Fe2P-type dinickel phosphide / MS2 / energy of formation: -0.39 eV per atom [experiment: formation enthalpy = -44 kcal/mol (298 K)]